Simulation summary

formula & symmetry & theory & density of states within about 0.4 eV of the Fermi level [states/eV per atom] \\
\hline
HfTi4N4 & I4/m & r2SCAN meta-GGA & 0.450 \\